Formula	Theory	Remark	Result
Cu monomer at an A step (square microfacet) on Pd(111)	transition-state theory on r²SCAN+rVV10 with PBEsol's prefactor	this method missed its lab check on barriers; the slab's magnetism may be an artefact	step-edge diffusion hop rate per path along the lower side of the step at 25 °C 69000 s⁻¹; step-edge diffusion hop rate per path along the lower side of the step at 100 °C 2.6e+06 s⁻¹; step-edge diffusion hop rate per path along the lower side of the step at 250 °C 1.6e+08 s⁻¹; step-edge diffusion hop rate per path along the lower side of the step at 400 °C 1.6e+09 s⁻¹
isolated Al adatom at an Ti-alloyed B-type step edge on Al(111) (Ti in alternate edge sites)	transition-state theory on RPBE with PBEsol's prefactor	the same calculation in r2SCAN+rVV10 missed its lab check on barriers; the slab's magnetism may be an artefact; the added element's arrangement is assumed; the prefactor is assumed, and may be tenfold off	step-edge diffusion hop rate per path along the lower side of the step at 25 °C 4.5e+06 s⁻¹; step-edge diffusion hop rate per path along the lower side of the step at 100 °C 6.6e+07 s⁻¹; step-edge diffusion hop rate per path along the lower side of the step at 250 °C 1.4e+09 s⁻¹; step-edge diffusion hop rate per path along the lower side of the step at 400 °C 7.7e+09 s⁻¹
Mn monomer at an A step (square microfacet) on Zn(0001)	transition-state theory on r²SCAN+rVV10	this method missed its lab check on barriers; the adatom is metastable, as it's lower once it enters or rearranges the surface	step-edge diffusion hop rate per path along the lower side of the step at 25 °C 2.8e+10 s⁻¹; step-edge diffusion hop rate per path along the lower side of the step at 100 °C 7.1e+10 s⁻¹
single Ru adatom at a close-packed step of Ag(100)	transition-state theory on r²SCAN+rVV10	this method missed its lab check on barriers; the adatom is metastable, as it's lower once it enters or rearranges the surface	step-edge diffusion hop rate per path along the lower side of the step at 25 °C 69000 s⁻¹; step-edge diffusion hop rate per path along the lower side of the step at 100 °C 2.4e+06 s⁻¹; step-edge diffusion hop rate per path along the lower side of the step at 250 °C 1.4e+08 s⁻¹; step-edge diffusion hop rate per path along the lower side of the step at 400 °C 1.4e+09 s⁻¹
Mg monomer at an A step (square microfacet) on Pt(111)	transition-state theory on RPBE with PBEsol's prefactor	the same calculation in r2SCAN+rVV10 missed its lab check on barriers	step-edge diffusion hop rate per path along the lower side of the step at 25 °C 440000 s⁻¹; step-edge diffusion hop rate per path along the lower side of the step at 100 °C 1.2e+07 s⁻¹; step-edge diffusion hop rate per path along the lower side of the step at 250 °C 5.2e+08 s⁻¹; step-edge diffusion hop rate per path along the lower side of the step at 400 °C 4.2e+09 s⁻¹
one adsorbed nickel atom at a step with a triangular microfacet (B type) on the (0001) surface of ruthenium	transition-state theory on r²SCAN+rVV10 with PBEsol's prefactor	this method missed its lab check on barriers; the program warned about an electronic state; the slab's magnetism may be an artefact	step-edge diffusion hop rate per path along the lower side of the step at 25 °C 6200 s⁻¹; step-edge diffusion hop rate per path along the lower side of the step at 100 °C 300000 s⁻¹; step-edge diffusion hop rate per path along the lower side of the step at 250 °C 2.5e+07 s⁻¹; step-edge diffusion hop rate per path along the lower side of the step at 400 °C 2.9e+08 s⁻¹
a single Sb adatom at a close-packed step of V(110)	transition-state theory on RPBE with PBEsol's prefactor	the same calculation in r2SCAN+rVV10 missed its lab check on barriers	step-edge diffusion hop rate per path along the lower side of the step at 25 °C 1.4e+06 s⁻¹; step-edge diffusion hop rate per path along the lower side of the step at 100 °C 2.5e+07 s⁻¹; step-edge diffusion hop rate per path along the lower side of the step at 250 °C 6.6e+08 s⁻¹; step-edge diffusion hop rate per path along the lower side of the step at 400 °C 4e+09 s⁻¹
Hf monomer at an A step (square microfacet) on Cu(111)	transition-state theory on PBEsol with r²SCAN+rVV10's prefactor	the same calculation in r2SCAN+rVV10 missed its lab check on barriers; the adatom is metastable, as it's lower once it enters or rearranges the surface	step-edge diffusion hop rate per path along the lower side of the step at 25 °C 7.3e+07 s⁻¹; step-edge diffusion hop rate per path along the lower side of the step at 100 °C 5.6e+08 s⁻¹; step-edge diffusion hop rate per path along the lower side of the step at 250 °C 5.7e+09 s⁻¹; step-edge diffusion hop rate per path along the lower side of the step at 400 °C 2.1e+10 s⁻¹
a single Pt adatom at an A step (with a square microfacet) of Ir(111)	transition-state theory on r²SCAN+rVV10	this method missed its lab check on barriers	step-edge diffusion hop rate per path along the lower side of the step at 25 °C 0.0071 s⁻¹; step-edge diffusion hop rate per path along the lower side of the step at 100 °C 6.5 s⁻¹; step-edge diffusion hop rate per path along the lower side of the step at 250 °C 15000 s⁻¹; step-edge diffusion hop rate per path along the lower side of the step at 400 °C 1.1e+06 s⁻¹
Ni monomer at an A step (square microfacet) on Re(0001)	transition-state theory on RPBE with r²SCAN+rVV10's prefactor	the same calculation in r2SCAN+rVV10 missed its lab check on barriers	step-edge diffusion hop rate per path along the lower side of the step at 25 °C 0.013 s⁻¹; step-edge diffusion hop rate per path along the lower side of the step at 100 °C 12 s⁻¹; step-edge diffusion hop rate per path along the lower side of the step at 250 °C 28000 s⁻¹; step-edge diffusion hop rate per path along the lower side of the step at 400 °C 2e+06 s⁻¹
single W adatom at a close-packed step of Au(100)	transition-state theory on r²SCAN+rVV10	this method missed its lab check on barriers; the adatom is metastable, as it's lower once it enters or rearranges the surface	step-edge diffusion hop rate per path along the lower side of the step at 25 °C 4.8 s⁻¹; step-edge diffusion hop rate per path along the lower side of the step at 100 °C 1100 s⁻¹; step-edge diffusion hop rate per path along the lower side of the step at 250 °C 590000 s⁻¹; step-edge diffusion hop rate per path along the lower side of the step at 400 °C 1.9e+07 s⁻¹
a single Co adatom at an A step (with a square microfacet) of Rh(111)	transition-state theory on RPBE with PBEsol's prefactor	the same calculation in r2SCAN+rVV10 missed its lab check on barriers	step-edge diffusion hop rate per path along the lower side of the step at 25 °C 340 s⁻¹; step-edge diffusion hop rate per path along the lower side of the step at 100 °C 39000 s⁻¹; step-edge diffusion hop rate per path along the lower side of the step at 250 °C 8.9e+06 s⁻¹; step-edge diffusion hop rate per path along the lower side of the step at 400 °C 1.8e+08 s⁻¹
Bi monomer at an A step (square microfacet) on Hf(0001)	transition-state theory on r²SCAN+rVV10 with PBEsol's prefactor	this method missed its lab check on barriers; the program warned about an electronic state; the slab's magnetism may be an artefact	step-edge diffusion hop rate per path along the lower side of the step at 25 °C 1.7e+08 s⁻¹; step-edge diffusion hop rate per path along the lower side of the step at 100 °C 9.8e+08 s⁻¹; step-edge diffusion hop rate per path along the lower side of the step at 250 °C 7.3e+09 s⁻¹; step-edge diffusion hop rate per path along the lower side of the step at 400 °C 2.2e+10 s⁻¹